Calculations on the etch step (*Ge)2SiCl2 → the surface without it + SiCl2(g) (SiCl2 leaving; once the site has reacted with 1 Cl2) on (2×1) Si0.5Ge0.5(100) with one chlorine atom chemisorbed on each atom of the surface dimers (at the Si that starts bonded to Cl at 2.03, Cl at 2.09, Ge at 2.37 and Ge at 2.43 Å, whose 2.37 Å bond breaks, whose 2.43 Å bond breaks, 1.22 nm² cell) with r2SCAN+rVV10 (remark: includes the strain of a crowded layer; one random arrangement of the alloy) yield a change in the cell's outward dipole (after the step, with any gaseous product gone, from the surface before the step) of -0.02 e Å.
Calculations on the etch step Br2(g) → Br (on a further Si) + Br (on the site's own Si), with the surface's Si-Si parted, and Si-H formed (the first reaction of Br2 near the Si-H end group's bond of (*Si)(*SiH)2SiH) on Si(110) with a monolayer of H (one on each outermost Si atom) (1.25 nm² supercell) with r2SCAN+rVV10 yield a change in the cell's outward dipole (at the transition state, from the surface before the step) of -1.21 e Å, a Hirshfeld charge of the reacting Si atom (at the transition state) of 0.09 e, a Hirshfeld charge of the reacting H atom (at the transition state) of -0.04 e and a change in the cell's outward dipole (with the products adsorbed, from the surface before the step) of -0.57 e Å.
Calculations on the reaction O-H* + ZrBr4 → O-ZrBr3* + HBr (first ligand exchange) on OH-terminated α-cristobalite SiO2(101) with 4.9 OH nm⁻² as single silanols (1.63 nm² surface cell) with r2SCAN+rVV10 yield a change in the cell's outward dipole (after the step, with any gaseous product gone, from the surface before the step) of -0.22 e Å.
Calculations on the etch step (*Ge)(*GeH)2Ge(OCH3) + HF(g) → (*Ge)(*GeH)GeF(OCH3) + *GeH2 (HF breaking the Ge-Ge chain bond) on Ge(110) with a monolayer of H (one on each outermost Ge atom) (1.36 nm² supercell) with r2SCAN+rVV10 yield a change in the cell's outward dipole (at the transition state, from the surface before the step) of -0.19 e Å, a Hirshfeld charge of the reacting F atom (at the transition state) of -0.21 e, a Hirshfeld charge of the reacting H atom (at the transition state) of 0.01 e and a change in the cell's outward dipole (with the products adsorbed, from the surface before the step) of -0.12 e Å.